First-principles data

| Formula | Case | Method | Remark | Result |
|---|---|---|---|---|
| pair of neutral C and Co atoms in vacuum | lowest electronic state found, relative to the separated-atom limit | scalar-relativistic MP2 | not checked against measurements | interatomic potential energy U(r) at r = 0.1 Å 11470.1 eV; interatomic potential energy U(r) at r = 0.125 Å 7985.7 eV; interatomic potential energy U(r) at r = 0.15 Å 5808.0 eV; interatomic potential energy U(r) at r = 0.2 Å 3312.5 eV; interatomic potential energy U(r) at r = 0.25 Å 2033.6 eV; interatomic potential energy U(r) at r = 0.3 Å 1330.5 eV |
| pair of neutral O and Ar atoms in vacuum | lowest electronic state found, relative to the separated-atom limit | scalar-relativistic MP2 | not checked against measurements | interatomic potential energy U(r) at r = 1.4 Å 3.064 eV; interatomic potential energy U(r) at r = 1.5 Å 2.274 eV; interatomic potential energy U(r) at r = 1.6 Å 1.962 eV; interatomic potential energy U(r) at r = 1.8 Å 1.991 eV; interatomic potential energy U(r) at r = 2 Å 1.117 eV; interatomic potential energy U(r) at r = 2.2 Å 0.523 eV |
| pair of neutral Li and Ni atoms in vacuum | lowest electronic state found, relative to the separated-atom limit | scalar-relativistic PBE0 | not checked against measurements | interatomic potential energy U(r) at r = 1.3 Å 3.147 eV; interatomic potential energy U(r) at r = 1.4 Å 1.713 eV; interatomic potential energy U(r) at r = 1.5 Å 0.634 eV; interatomic potential energy U(r) at r = 1.6 Å -0.144 eV; interatomic potential energy U(r) at r = 1.8 Å -1.101 eV |
| pair of neutral P and Ge atoms in vacuum | lowest electronic state found, relative to the separated-atom limit | scalar-relativistic r²SCAN | not checked against measurements | interatomic potential energy U(r) at r = 1.1 Å 47.35 eV; interatomic potential energy U(r) at r = 1.2 Å 30.27 eV; interatomic potential energy U(r) at r = 1.3 Å 18.47 eV; interatomic potential energy U(r) at r = 1.4 Å 10.33 eV; interatomic potential energy U(r) at r = 1.5 Å 4.836 eV; interatomic potential energy U(r) at r = 1.6 Å 1.241 eV |
| pair of neutral W and Au atoms in vacuum | lowest electronic state found, relative to the separated-atom limit | scalar-relativistic LDA | not checked against measurements; lacks spin-orbit coupling, which matters here | interatomic potential energy U(r) at r = 1.1 Å 189.3 eV; interatomic potential energy U(r) at r = 1.2 Å 117.7 eV; interatomic potential energy U(r) at r = 1.3 Å 73.54 eV; interatomic potential energy U(r) at r = 1.4 Å 45.70 eV; interatomic potential energy U(r) at r = 1.5 Å 28.00 eV; interatomic potential energy U(r) at r = 1.6 Å 16.58 eV |
| an isolated pair of neutral F and Ar atoms | lowest electronic state found, relative to the separate atoms | scalar-relativistic PBE0 | not checked against measurements | interatomic potential energy U(r) at r = 0.35 Å 1061.8 eV; interatomic potential energy U(r) at r = 0.4 Å 775.6 eV; interatomic potential energy U(r) at r = 0.45 Å 587.1 eV; interatomic potential energy U(r) at r = 0.5 Å 449.6 eV; interatomic potential energy U(r) at r = 0.6 Å 254.2 eV; interatomic potential energy U(r) at r = 0.7 Å 142.8 eV |
| pair of neutral Ga and Bi atoms in vacuum | lowest electronic state found, relative to the separated-atom limit | scalar-relativistic ωB97M-V | not checked against measurements | interatomic potential energy U(r) at r = 0.8 Å 570.8 eV; interatomic potential energy U(r) at r = 0.9 Å 349.7 eV; interatomic potential energy U(r) at r = 1 Å 215.6 eV |
| pair of neutral Ca and Mo atoms in vacuum | lowest electronic state found, relative to the separated-atom limit | scalar-relativistic r²SCAN | not checked against measurements | interatomic potential energy U(r) at r = 0.6 Å 855.5 eV; interatomic potential energy U(r) at r = 0.7 Å 517.2 eV; interatomic potential energy U(r) at r = 0.8 Å 311.2 eV; interatomic potential energy U(r) at r = 0.9 Å 189.3 eV; interatomic potential energy U(r) at r = 1 Å 120.0 eV; interatomic potential energy U(r) at r = 1.1 Å 77.10 eV |
| pair of neutral He and Au atoms in vacuum | lowest electronic state found, relative to the separated-atom limit | scalar-relativistic CCSD(T) | not checked against measurements | interatomic potential energy U(r) at r = 0.1 Å 9627.8 eV; interatomic potential energy U(r) at r = 0.125 Å 6558.5 eV; interatomic potential energy U(r) at r = 0.15 Å 4664.7 eV; interatomic potential energy U(r) at r = 0.2 Å 2581.3 eV; interatomic potential energy U(r) at r = 0.25 Å 1580.3 eV; interatomic potential energy U(r) at r = 0.3 Å 1041.3 eV |
| pair of neutral Ni and Hg atoms in vacuum | lowest electronic state found, relative to the separated-atom limit | scalar-relativistic PBE0 | not checked against measurements | interatomic potential energy U(r) at r = 1.4 Å 30.80 eV; interatomic potential energy U(r) at r = 1.5 Å 19.79 eV; interatomic potential energy U(r) at r = 1.6 Å 12.59 eV; interatomic potential energy U(r) at r = 1.8 Å 4.915 eV; interatomic potential energy U(r) at r = 2 Å 1.489 eV; interatomic potential energy U(r) at r = 2.2 Å 0.117 eV |
| pair of neutral Fe and Br atoms in vacuum | lowest electronic state found, relative to the separated-atom limit | scalar-relativistic Hartree-Fock | not checked against measurements | interatomic potential energy U(r) at r = 1.2 Å 47.10 eV; interatomic potential energy U(r) at r = 1.3 Å 30.81 eV; interatomic potential energy U(r) at r = 1.4 Å 20.15 eV; interatomic potential energy U(r) at r = 1.5 Å 13.01 eV; interatomic potential energy U(r) at r = 1.6 Å 7.862 eV; interatomic potential energy U(r) at r = 1.8 Å 1.726 eV |
| an isolated pair of neutral Na and Ag atoms | lowest electronic state found, relative to the separate atoms | scalar-relativistic ωB97M-V | not checked against measurements | interatomic potential energy U(r) at r = 1.1 Å 58.29 eV; interatomic potential energy U(r) at r = 1.2 Å 37.06 eV; interatomic potential energy U(r) at r = 1.3 Å 23.51 eV; interatomic potential energy U(r) at r = 1.4 Å 14.91 eV; interatomic potential energy U(r) at r = 1.5 Å 9.400 eV; interatomic potential energy U(r) at r = 1.6 Å 5.810 eV |
| pair of neutral Mo and Cs atoms in vacuum | lowest electronic state found, relative to the separated-atom limit | scalar-relativistic r²SCAN | not checked against measurements | interatomic potential energy U(r) at r = 1.4 Å 56.46 eV; interatomic potential energy U(r) at r = 1.5 Å 38.05 eV; interatomic potential energy U(r) at r = 1.6 Å 25.77 eV; interatomic potential energy U(r) at r = 1.8 Å 11.73 eV; interatomic potential energy U(r) at r = 2 Å 5.467 eV; interatomic potential energy U(r) at r = 2.2 Å 2.559 eV |
| an isolated pair of neutral Br and Hg atoms | lowest electronic state found, relative to the separate atoms | scalar-relativistic r²SCAN | not checked against measurements | interatomic potential energy U(r) at r = 2.4 Å -0.975 eV |
| an isolated pair of neutral H and Cu atoms | lowest electronic state found, relative to the separate atoms | scalar-relativistic r²SCAN | not checked against measurements | interatomic potential energy U(r) at r = 0.25 Å 398.3 eV; interatomic potential energy U(r) at r = 0.3 Å 255.0 eV; interatomic potential energy U(r) at r = 0.35 Å 168.4 eV; interatomic potential energy U(r) at r = 0.4 Å 114.5 eV; interatomic potential energy U(r) at r = 0.45 Å 79.86 eV; interatomic potential energy U(r) at r = 0.5 Å 56.88 eV |
| pair of neutral C and Hg atoms in vacuum | lowest electronic state found, relative to the separated-atom limit | scalar-relativistic Hartree-Fock | not checked against measurements | interatomic potential energy U(r) at r = 1.8 Å 1.341 eV; interatomic potential energy U(r) at r = 2 Å 0.332 eV |